Within transition-state theory on r2SCAN+rVV10, the reaction Si-O + H2O → Si-OH + H-O of one molecule with one Si-O bond in organosilicate glass (SiCOH) with one methyl group to three Si (modelled as Si30C10O55H30) (at one 1.64 Å bond picked for a low transition state, with the attacked Si bonded to 3 O and 1 C, and the leaving O to 2 Si at an angle of 124° to the bond) (remark: not checked against measurements; the glass is a bond-switching model; no tunnelling or back reaction) is found to have a log10 of the prefactor in s⁻¹ (including the zero-point term, 25 °C) of 12.9, a log10 of the rate constant in s⁻¹ (once the molecule is beside the bond, 400 °C) of 3.9, a log10 of the rate per bond in s⁻¹ (in equilibrium with the gas at 1 bar, 400 °C) of 0.5, a log10 of the prefactor in s⁻¹ (including the zero-point term, 400 °C) of 11.9, a log10 of the rate constant in s⁻¹ (once the molecule is beside the bond, 900 °C) of 7.0 and a log10 of the rate per bond in s⁻¹ (in equilibrium with the gas at 1 bar, 900 °C) of 2.5.
The reaction P-O + HF → P-F + H-O of one molecule with one P-O bond in P-doped amorphous SiO2 (PSG) with eight Si atoms for every P atom (simulation cell Si₃₂P₄O₇₄) (at one 1.56 Å bond picked as typical, with the attacked P bonded to 4 O, and the leaving O to 1 P and 1 Si at an angle of 143° to the bond) was studied in transition-state theory on r2SCAN+rVV10 (remark: not checked against measurements; the glass is a bond-switching model; other bonds change too; the highest of 3 saddles; the H passes by way of another atom; a higher saddle may lie on the way; no tunnelling or back reaction), where its log10 of the prefactor in s⁻¹ (including the zero-point term, 900 °C) equals 11.8.
The reaction B-O + HF → B-F + H-O of one molecule with one B-O bond in B/P co-doped amorphous silica (3 B and 2 P per 14 Si, Si₂₈B₆P₄O₇₅ supercell) (at one 1.36 Å bond picked as typical, with the attacked B bonded to 3 O, and the leaving O to 1 B and 1 Si at an angle of 124° to the bond) was studied in transition-state theory on r2SCAN+rVV10 (remark: not checked against measurements; the glass is a bond-switching model; the attacked bond doesn't fully break; no tunnelling or back reaction), where its log10 of the prefactor in s⁻¹ (including the zero-point term, 25 °C) equals 13.2, its log10 of the rate constant in s⁻¹ (once the molecule is beside the bond, 400 °C) equals 3.0, its log10 of the rate per bond in s⁻¹ (in equilibrium with the gas at 1 bar, 400 °C) equals -0.4, its log10 of the prefactor in s⁻¹ (including the zero-point term, 400 °C) equals 12.4, its log10 of the rate constant in s⁻¹ (once the molecule is beside the bond, 900 °C) equals 6.7 and its log10 of the rate per bond in s⁻¹ (in equilibrium with the gas at 1 bar, 900 °C) equals 2.2.
The reaction Si-O + NH3 → Si-NH2 + H-O of one molecule with one Si-O bond in hydrogen-free a-SiOC containing 9 at.% carbon (Si₄₂C₁₀O₆₄ cell) (at one 1.61 Å bond picked as typical, with the attacked Si bonded to 4 O, and the leaving O to 2 Si at an angle of 129° to the bond) was studied in transition-state theory on r2SCAN+rVV10 (remark: not checked against measurements; the glass is a bond-switching model; the attacked bond doesn't fully break; no tunnelling or back reaction), where its log10 of the prefactor in s⁻¹ (including the zero-point term, 900 °C) equals 10.7.
Within transition-state theory on r2SCAN+rVV10, the reaction Si-O + H2O → Si-OH + H-O of one molecule with one Si-O bond in amorphous Si2N2O (at one 1.63 Å bond picked for a low transition state, with the attacked Si bonded to 3 O and 1 N, and the leaving O to 2 Si at an angle of 120° to the bond) (remark: not checked against measurements; a learned potential made the glass; the attacked bond doesn't fully break; no tunnelling or back reaction) is found to have a log10 of the prefactor in s⁻¹ (including the zero-point term, 900 °C) of 13.4.
The reaction Si-N + NH3 → Si-NH2 + H-N of one molecule with one Si-N bond in hydrogenated amorphous silicon carbon nitride (SiCN:H) with 39 at.% H (model composition Si₃₆N₂₂C₂₈H₅₄) (at one 1.77 Å bond picked for a low transition state, with the attacked Si bonded to 3 N and 1 C, and the leaving N to 3 Si at angles of 118° and 122° to the bond) was studied in transition-state theory on r2SCAN+rVV10 (remark: not checked against measurements; the glass is a bond-switching model; rough, as the saddle's unstable mode wasn't resolved; no tunnelling or back reaction), where its log10 of the prefactor in s⁻¹ (including the zero-point term, 25 °C) equals 8.7, its log10 of the rate constant in s⁻¹ (once the molecule is beside the bond, 400 °C) equals -0.1, its log10 of the rate per bond in s⁻¹ (in equilibrium with the gas at 1 bar, 400 °C) equals -2.4, its log10 of the prefactor in s⁻¹ (including the zero-point term, 400 °C) equals 8.9, its log10 of the rate constant in s⁻¹ (once the molecule is beside the bond, 900 °C) equals 3.7 and its log10 of the rate per bond in s⁻¹ (in equilibrium with the gas at 1 bar, 900 °C) equals 0.6.
The reaction Si-OH + HF → Si-F + H2O of one molecule with one Si-OH bond in amorphous SiO₂ with one OH group per six Si atoms (Si₃₆O₇₅H₆ model) (at one 1.61 Å bond picked as typical, with the attacked Si bonded to 4 O, and the leaving O to 1 H and 1 Si at an angle of 119° to the bond) was studied in transition-state theory on r2SCAN+rVV10 (remark: not checked against measurements; the glass is a bond-switching model; a higher saddle may lie on the way; no tunnelling or back reaction), where its log10 of the prefactor in s⁻¹ (including the zero-point term, 25 °C) equals 12.8, its log10 of the rate constant in s⁻¹ (once the molecule is beside the bond, 400 °C) equals 4.0, its log10 of the rate per bond in s⁻¹ (in equilibrium with the gas at 1 bar, 400 °C) equals 0.4, its log10 of the prefactor in s⁻¹ (including the zero-point term, 400 °C) equals 12.1, its log10 of the rate constant in s⁻¹ (once the molecule is beside the bond, 900 °C) equals 7.2 and its log10 of the rate per bond in s⁻¹ (in equilibrium with the gas at 1 bar, 900 °C) equals 2.5.
The reaction Si-O + NH3 → Si-NH2 + H-O of one molecule with one Si-O bond in organosilicate glass (SiCOH) with CH2 as a quarter of its bridges (modelled as Si32C16O48H32) (at one 1.62 Å bond picked for a low transition state, with the attacked Si bonded to 4 O, and the leaving O to 2 Si at an angle of 135° to the bond) was studied in transition-state theory on r2SCAN+rVV10 (remark: not checked against measurements; the glass is a bond-switching model; no tunnelling or back reaction), where its log10 of the prefactor in s⁻¹ (including the zero-point term, 900 °C) equals 13.2.